First-principles data

Crystal	Symmetry	Functional	Bulk modulus K [GPa]
Ni$_5$Gd	P6/mmm, #191	r²SCAN	163